First-principles data

Task: estimate the transition-state theory on rev-vdW-DF2//r2SCAN+rVV10 result for the reaction Ru(chd)(CO)2* + H2 → Ru(chd)(CO)2(H2) (which leaves the surface) on amorphous Si3N4 with 4.3 NH2 and 4.3 NH per nm², carrying the product of Ru(chd)(CO)3 → Ru(chd)(CO)2* + CO (1.16 nm² periodic slab, gas held at 10 Pa) (remark: not checked against measurements; its edge-sharing tetrahedra may be unusually reactive; one patch of a glass that a learned potential made; the slab has a lower form).
Answer: log10 of the site-normalised net rate (s⁻¹) at 150 °C, parallel reactions not considered -4.6, log10 of the site-normalised net rate (s⁻¹) at 250 °C, parallel reactions not considered -2.9, log10 of the site-normalised net rate (s⁻¹) at 350 °C, parallel reactions not considered -1.7 and log10 of the site-normalised net rate (s⁻¹) at 450 °C, parallel reactions not considered -0.9

Task: estimate the transition-state theory on HSE06-D3(BJ)//r2SCAN+rVV10 result for the reaction O-H* + MoO2Cl2 → O-MoO2Cl* + HCl at a full inhibitor layer of butanethiol (bound by BuSH + OH* → C4H9S* + H2O; 3.3 per nm²), less one molecule per cell, on a-HfO₂ with a surface OH coverage of 6.7 per nm² (1.19 nm² periodic slab, gas held at 10 Pa) (remark: not checked against measurements; one patch of a glass that a learned potential made; with estimated vibrations).
Answer: log10 of the site-normalised net rate (s⁻¹) at 250 °C, parallel reactions not considered 4.2, log10 of the site-normalised net rate (s⁻¹) at 400 °C, parallel reactions not considered 4.1 and log10 of the site-normalised net rate (s⁻¹) at 550 °C, parallel reactions not considered 3.6

Q: What does transition-state theory on rev-vdW-DF2//r2SCAN+rVV10 give for the reaction [C6H6N]* + GaMe3 → Me* + [C6H6N]GaMe2 (GaMe3 = trimethylgallium) at a full inhibitor layer of aniline (bound by aniline + OH* → C6H6N* + H2O; 4.5 per nm²), less one molecule per cell, on a-Al₂O₃ with a surface OH coverage of 7.2 per nm² (1.11 nm² periodic slab, gas held at 10 Pa) (remark: not checked against measurements; an unconfirmed saddle; one patch of a glass that a learned potential made; the slab has a lower form; with estimated vibrations)?
A: The log10 of the site-normalised net rate (s⁻¹) at 150 °C, parallel reactions not considered is -9.8, the log10 of the site-normalised net rate (s⁻¹) at 250 °C, parallel reactions not considered is -8.6 and the log10 of the site-normalised net rate (s⁻¹) at 350 °C, parallel reactions not considered is -7.7.

Task: estimate the transition-state theory on r2SCAN+rVV10 result for the reaction MoO2Cl2 → MoO2Cl* + Cl* at a full inhibitor layer of C6H6 (bound by C6H6 → C6H5* + ½ H2; 2.6 per nm²) on bare Mo(110) slab (1.54 nm² periodic slab, gas held at 10 Pa) (remark: not checked against measurements; from a constrained structure, not a true saddle; the inhibitors move aside, over an unknown barrier; the rate leaves out the wait in a deeper state, so may be far too fast; the top may be a constrained point on the way into the layer; with estimated vibrations).
Answer: log10 of the site-normalised net rate (s⁻¹) at 250 °C, parallel reactions not considered 4.2, log10 of the site-normalised net rate (s⁻¹) at 400 °C, parallel reactions not considered 4.1 and log10 of the site-normalised net rate (s⁻¹) at 550 °C, parallel reactions not considered 3.6

Q: What does transition-state theory on r2SCAN+rVV10 give for the reaction Ru(dmpd)2 → C14H21Ru* + H* (by C-H scission; Ru(dmpd)2 = bis(2,4-dimethylpentadienyl)ruthenium) at a full inhibitor layer of bis(dimethylamino)dimethylsilane (bound by SiMe2(NMe2)2 → SiC6H17N2* + ½ H2; 1.9 per nm²), less one molecule per cell, on bare Ru(0001) slab (1.57 nm² periodic slab, gas held at 10 Pa) (remark: not checked against measurements; a higher saddle may lie on the way; a spectator ligand has slipped on or left its metal; an unconfirmed saddle; assumes that the H is carried off; the inhibitors move aside, over an unknown barrier; with estimated vibrations)?
A: The log10 of the site-normalised net rate (s⁻¹) at 150 °C, parallel reactions not considered is 4.2, the log10 of the site-normalised net rate (s⁻¹) at 250 °C, parallel reactions not considered is 4.1 and the log10 of the site-normalised net rate (s⁻¹) at 350 °C, parallel reactions not considered is 4.1.

Task: estimate the transition-state theory on rev-vdW-DF2//r2SCAN+rVV10 result for the reaction [C6H4N3]* + HfCp(NMe2)3 → NMe2* + [C6H4N3]Hf(C5H5)(NMe2)2* (HfCp(NMe2)3 = (cyclopentadienyl)tris(dimethylamido)hafnium) at a full inhibitor layer of benzotriazole (bound by benzotriazole → C6H4N3* + ½ H2; 4.7 per nm²) on bare Cu(111) slab (1.48 nm² periodic slab, gas held at 10 Pa) (remark: not checked against measurements; a structure isn't fully relaxed; a surface atom is drawn up, over an unknown barrier; from a constrained structure, not a true saddle; the final products' energy is unknown; with estimated vibrations).
Answer: log10 of the site-normalised net rate (s⁻¹) at 150 °C, parallel reactions not considered -81.5, log10 of the site-normalised net rate (s⁻¹) at 250 °C, parallel reactions not considered -66.9 and log10 of the site-normalised net rate (s⁻¹) at 350 °C, parallel reactions not considered -57.1

Q: What does transition-state theory on r2SCAN+rVV10 give for the reaction AcOH → OAc* + H* (by O-H scission, opening one of the surface's Si-O bonds; AcOH = acetic acid) on a-SiO₂ with a surface OH coverage of 4.1 per nm² (1.45 nm² periodic slab, gas held at 10 Pa) (remark: this method missed its lab check on sticking probabilities; a lower path may exist; one patch of a glass that a learned potential made; the product can fall back, so it assumes a further step that takes 1 s; the slab has a lower form; with estimated vibrations)?
A: The log10 of the site-normalised net rate (s⁻¹) at 150 °C, parallel reactions not considered is -6.7, the log10 of the site-normalised net rate (s⁻¹) at 250 °C, parallel reactions not considered is -6.0, the log10 of the site-normalised net rate (s⁻¹) at 350 °C, parallel reactions not considered is -7.1 and the log10 of the site-normalised net rate (s⁻¹) at 450 °C, parallel reactions not considered is -8.1.

Q: What does transition-state theory on rev-vdW-DF2//r2SCAN+rVV10 give for the reaction MoOCl4 → MoOCl3* + Cl* at a full inhibitor layer of ethanol (bound by EtOH → C2H5O* + ½ H2; 6.7 per nm²) on clean TiN(100) (1.78 nm² periodic slab, gas held at 10 Pa) (remark: not checked against measurements; a product has no bond to the surface, and might desorb; each molecule is taken to wait as the bound ion; the adsorbed precursor is ionized, so this holds only at about one per cell; the product can fall back, so it assumes a further step that takes 1 s; with estimated vibrations)?
A: The log10 of the site-normalised net rate (s⁻¹) at 250 °C, parallel reactions not considered is -4.7, the log10 of the site-normalised net rate (s⁻¹) at 400 °C, parallel reactions not considered is -6.8 and the log10 of the site-normalised net rate (s⁻¹) at 550 °C, parallel reactions not considered is -8.1.

Task: estimate the transition-state theory on rev-vdW-DF2//r2SCAN+rVV10 result for the reaction Mo(CO)6 → Mo(CO)5* + CO* at a full inhibitor layer of 1-hexyne (bound by BuCCH → C6H9* + ½ H2; 5.4 per nm²) on bare W(110) (1.48 nm² cell, gas at 10 Pa) (remark: not checked against measurements; from a constrained structure, not a true saddle; the final products' energy is unknown; with estimated vibrations).
Answer: log10 of the site-normalised net rate (s⁻¹) at 150 °C, parallel reactions not considered -55.8, log10 of the site-normalised net rate (s⁻¹) at 250 °C, parallel reactions not considered -45.6 and log10 of the site-normalised net rate (s⁻¹) at 350 °C, parallel reactions not considered -38.7

Task: estimate the transition-state theory on r2SCAN+rVV10 result for the reaction SiH2Cl2 → SiH2Cl* + Cl* (opening one of the surface's Si-Ge bonds) on Cl-terminated Si₀.₅Ge₀.₅(100)-(2×1) (one Cl per dimer atom) (1.22 nm² periodic slab, gas held at 10 Pa) (remark: this method missed its lab check on sticking probabilities; a lower path may exist; one random arrangement of the alloy; the product can fall back, so it assumes a further step that takes 1 s; with estimated vibrations).
Answer: log10 of the site-normalised net rate (s⁻¹) at 150 °C, parallel reactions not considered -28.4, log10 of the site-normalised net rate (s⁻¹) at 250 °C, parallel reactions not considered -25.5, log10 of the site-normalised net rate (s⁻¹) at 350 °C, parallel reactions not considered -23.5 and log10 of the site-normalised net rate (s⁻¹) at 450 °C, parallel reactions not considered -22.0